First-principles data

Within r²SCAN, ordered LaAuSn0.5Si0.5 (P3m1, #156) is found to have a density of electronic states at εF of 0.34 per eV per atom.
Sc2ZrN (Immm, #71) was studied in r²SCAN, where its density of electronic states at εF equals 0.77 per eV per atom.
Within r²SCAN, ordered Na0.5Li1.5USe3 (C2/m, #12) is found to have a density of electronic states at εF of 0.34 per eV per atom.
Within r²SCAN, La6Ag5 (Immm, #71) is found to have a density of electronic states at εF of 1.11 per eV per atom.
Within r²SCAN, dimolybdenum nitride (R-3m, #166) is found to have a density of electronic states at εF of 0.53 per eV per atom.
Sr3YTe4 (Cmmm, #65) was studied in r²SCAN+rVV10, where its density of electronic states at εF equals 0.30 per eV per atom.
Ba3YMg4 (P4/mmm, #123) was studied in r²SCAN, where its density of electronic states at εF equals 0.70 per eV per atom.
Within r²SCAN, Zr4InSiC2 (P-6m2, #187) is found to have a density of electronic states at εF of 0.35 per eV per atom.
antiperovskite Mn3InN was studied in r²SCAN, where its density of electronic states at εF equals 0.52 per eV per atom.
Sr4AlIrO8 (P21/c) was studied in r²SCAN, where its density of electronic states at εF equals 0.19 per eV per atom.
Within r²SCAN, BaMg11Al (C2/m) is found to have a density of electronic states at εF of 0.40 per eV per atom.
Within r²SCAN, MnCu6Zn5 (Immm, #71) is found to have a density of electronic states at εF of 0.26 per eV per atom.
TiTeSe (C2/m, #12) was studied in r²SCAN+rVV10, where its density of electronic states at εF equals 0.26 per eV per atom.
GdCr2Si2 (I4/mmm) was studied in r²SCAN, where its density of electronic states at εF equals 0.45 per eV per atom.
Ti5Ru6Sn (Immm, #71) was studied in r²SCAN, where its density of electronic states at εF equals 0.12 per eV per atom.
Within r²SCAN, NiIr4ZnGa2 (P4/mmm, #123) is found to have a density of electronic states at εF of 0.38 per eV per atom.
Ta2Nb3B6 (Cmmm, #65) was studied in r²SCAN, where its density of electronic states at εF equals 0.24 per eV per atom.
VCrIrSi (F-43m, #216) was studied in r²SCAN, where its density of electronic states at εF equals 0.27 per eV per atom.
La4Cu3Ge (Pmm2) was studied in r²SCAN, where its density of electronic states at εF equals 0.83 per eV per atom.
TaAu (P4/nmm, #129) was studied in r²SCAN, where its density of electronic states at εF equals 0.69 per eV per atom.
Within r²SCAN, Sr3In3Ga (C2/m, #12) is found to have a density of electronic states at εF of 0.39 per eV per atom.
Within r²SCAN+rVV10, Ba3Ag2Zn2Sb4 (P-3m1, #164) is found to have a density of electronic states at εF of 0.049 per eV per atom.
Within r²SCAN, Ba3Zn2In (P4/mmm, #123) is found to have a density of electronic states at εF of 0.68 per eV per atom.
Within r²SCAN, Ba7Al4Ge9 (Fmm2, #42) is found to have a density of electronic states at εF of 0.37 per eV per atom.